Calculated properties

Calculations on a C_i^{0} center in Ru2CoAl3 (P4/nmm) (24-atom cell) with DFT-HSE06 yield a density of states within about 0.4 eV of the Fermi energy of 0.218 states/eV per atom.